Computed values

| Crystal | Space group | System | Theory | Remark | Theoretical electronic band gap of the surface [eV] |
|---|---|---|---|---|---|
| CdGaSSb(11-20) | R3m | CdGaSSb termination above CdGaSSb | r2SCAN+rVV10 | - | 0.52 |
| B2FeInO6(2-1-16) | R-3 | O termination above B, O, O, O, FeIn and O | r2SCAN+U | - | 2.30 |
| Al2Ba5ClIn2IrO13(0001) | P6_3/mmc | half a layer of BaOCl termination above Al | r2SCAN meta-GGA | - | 0.56 |
| CaMg5Se6 (calcium magnesium selenide) | C2/m | (10-1)-oriented surface, Se termination above CaMg5Se4 | r2SCAN meta-GGA | - | 2.69 |
| AsBBa3S7(010) | Pnma | half a layer of S termination above half a layer of S and Ba3BAsS3 | r2SCAN+rVV10 | - | 1.30 |
| BaSrCuO3 (barium strontium copper oxide) | C2/m | (100)-oriented surface, BaSrO2 termination above Cu2O2 | r2SCAN meta-GGA | - | 1.09 |
| nickelpicromerite (K2Ni(SO4)2·6H2O) | - | (001)-oriented surface, H termination above half a layer of H, OH, 2 O, KH and SO2H | r2SCAN+U | - | 3.83 |
| Bi2ClHoO4(001) | P4/mmm | half a layer of Cl termination above Bi | r2SCAN meta-GGA | 4f levels left out | 1.90 |
| CdO4S(112) | Cmcm | O termination above O and O | r2SCAN meta-GGA | - | 3.18 |
| Ba3NbOP3(011) | Pnma | BaP termination above BaP and NbO | r2SCAN+rVV10 | - | 0.93 |
| HfV2O7 (hafnium vanadium oxide) | Pa-3 | (100)-oriented surface, O termination above V | r2SCAN meta-GGA | - | 2.53 |
| orthorhombic CsO4Re(001) | - | O termination above O and Re | r2SCAN meta-GGA | - | 4.80 |
| pseudocubic P4Si3(100) | P-43m | half a layer of Si termination above 2 P | r2SCAN meta-GGA | - | 0.61 |
| BiOPSr4(110) | I4mm | half a layer of Sr termination above Sr2BiPO | r2SCAN+rVV10 | - | 1.17 |
| C12H8Ag2N4 | C2/c | (100) surface, ending in half a plane of Ag over N | r2SCAN+rVV10 | - | 1.65 |
| C2CaCoO6(10-14) | R-3 | O termination above O and C | r2SCAN+U | - | 3.36 |
| La2Cu2O5 (lanthanum copper oxide) | Pbam | (111)-oriented surface, O (out of LaCuO) termination above La, Cu, O, O, LaCu (out of LaCuO) and O | r2SCAN meta-GGA | - | 0.67 |
| Al2As2Cs2O7(110) | Imm2 | half a layer of CsO2 termination above As | r2SCAN meta-GGA | - | 1.18 |
| C2H8Cl2CuN4(001) | C2/c | NCl termination above Cu | r2SCAN+rVV10 | - | 0.97 |
| Ag2Se2SnTe(110) | Cmc2_1 | AgSnTeSe termination above Ag | r2SCAN+rVV10 | - | 0.24 |
| hausmannite (Mn3O4) | - | (001)-oriented surface, half a layer of Mn termination above Mn2O4 | r2SCAN+U | - | 1.25 |
| Y2TiVO6 (yttrium titanium vanadium oxide) | P2_1/c | (001)-oriented surface, half a layer of Y2O2 termination above 2 O, TiV, 2 O, Y2O2 and 2 O | r2SCAN+U | - | 0.42 |
| KO8S2V(100) | C2/m | O termination above O | r2SCAN+U | - | 1.56 |
| BiO4P(101) | P2_1/m | O termination above O and BiP | r2SCAN meta-GGA | - | 3.67 |